Q: What does BEEF-vdW, on RPBE's structures give for the (110) Heusler InAg2Y surface?
A: The O adsorption energy (BEEF-vdW) is -2.37 eV.

Task: estimate the BEEF-vdW, on RPBE's structures result for the (210) orthorhombic PtZrSi surface (#62).
Answer: O adsorption energy (BEEF-vdW) -1.92 eV, adsorption energy ΔE_ads of OOH calculated with the BEEF-vdW functional 1.88 eV and BEEF-vdW adsorption energy difference E_ads(O) − E_ads(OOH) -3.81 eV

Q: What does BEEF-vdW, on RPBE's structures give for the (001) tetragonal SnZrY surface (#129) (slab: large)?
A: The O adsorption energy (BEEF-vdW) is -1.239 eV.

Task: estimate the BEEF-vdW, on RPBE's structures result for the (111) orthorhombic Sc4Si2N surface (#55) (slab: large).
Answer: O adsorption energy (BEEF-vdW) -3.06 eV

Q: What does BEEF-vdW, on RPBE's structures give for the (111) cubic AlCo10B3 surface (#225)?
A: The O adsorption energy (BEEF-vdW) is -0.52 eV.

Q: What does BEEF-vdW, on RPBE's structures give for the (001) surface of TaPt2 (Cmcm)?
A: The O adsorption energy (BEEF-vdW) is -1.18 eV.

Q: What does BEEF-vdW, on RPBE's structures give for the (0001) hexagonal Pd6TmSi4 surface (#187) (slab: large)?
A: The O adsorption energy (BEEF-vdW) is -1.32 eV.

Q: What does BEEF-vdW, on RPBE's structures give for the (0001) hexagonal Pt5Nd surface (#191) (slab: large)?
A: The O adsorption energy (BEEF-vdW) is 0.26 eV.

Task: estimate the BEEF-vdW, on RPBE's structures result for the (001) surface of Zr3Tc2Ag (P4/mmm).
Answer: O adsorption energy (BEEF-vdW) -2.60 eV

Task: estimate the BEEF-vdW, on RPBE's structures result for the (10-10) surface of AlTi3N2 (P63/mmc).
Answer: O adsorption energy (BEEF-vdW) -2.66 eV

Q: What does BEEF-vdW, on RPBE's structures give for the (100) monoclinic MoGaO2 surface (#13) (remark: relaxed again to a volume 12% larger than its try's)?
A: The O adsorption energy (BEEF-vdW) is -0.35 eV.

Q: What does BEEF-vdW, on RPBE's structures give for the (112) tetragonal Al2HfGe surface (#139)?
A: The O adsorption energy (BEEF-vdW) is -1.69 eV.